First-principles data

monoclinic NiVBiO₆ (Cc) by RPBE -> calculated band gap 0.21 eV
rhombohedral Mn₃Co₃S₈ (R-3m), +1.2% biaxial strain in the (0001) plane by GGA-PBE -> net magnetic moment 0.44 μB/atom
tetragonal SrPbZr₂O₆ (I-42m), +3% biaxial strain in the (001) plane by MACE-MPA-0 (machine-learned potential) -> lowest optical phonon at the zone centre (negative if imaginary) -111.8 cm⁻¹
monoclinic Zr₃Si₃N₈ (C2) by GLLB-SC -> mean electron effective mass 0.77 m_e
rhombohedral Hf₅SiN₈ (R-3m) by GGA-PBEsol -> volume 12.2 Å³/atom
tetragonal Pb₂HfSnO₆ (P4/mmm) by r2SCAN+rVV10 -> mean electron effective mass 0.29 m_e
orthorhombic Sn₂GeSi (Pmm2) by PET-MAD-S 1.6 (machine-learned potential) (remark: without LO-TO splitting) -> highest zone-center phonon frequency 338 cm-1
cubic NbAu₇ (Im-3m), on the lattice of FeAu7 by revPBE -> density of states within about 0.2 eV of the Fermi level 1.422 states/eV per atom
orthorhombic K₂Ag₈Te₃Se₃ (Pmm2) by MACE-MPA-0 (machine-learned potential) -> volume 26.7 Å³/atom
ZrSnSe4 (P-4m2) by AM05 (remark: doubtful: it includes the strain energy of another functional's geometry) -> formation energy -0.68 eV/atom
face-centered cubic platinum by GGA-PBEsol -> density of states within about 0.2 eV of the Fermi level 1.787 states/eV per atom, mean Fermi velocity 4.305 10⁵ m/s, melting point 1830 K; vs observed: melting point 1770 °C (99.9% Pt)
monoclinic TiSi₂O₆ (C2), +1.6% uniaxial strain along [010] by LDA -> calculated smallest direct gap 4.304 eV
tetragonal Cu₂MnTiS₄ (I-42m) by GGA-PBEsol (remark: not the ground state) -> net magnetic moment 0.62 μB/atom
monoclinic Hf₂TiTaO₈ (P2), on the lattice of Hf2TiVO8 by GGA-PBEsol (remark: doubtful) -> density of states within about 0.4 eV of the Fermi level 0.310 states/eV per atom, spin polarisation near the Fermi level 62.77 %
HfSnS2Se2 (P3m1), -3.6% biaxial strain in the (0001) plane by LDA -> calculated band gap 0.00 eV
tetragonal ScAlN₂ (P4/mmm), on the lattice of ScGaN2 by PBE0 -> calculated smallest direct gap 2.694 eV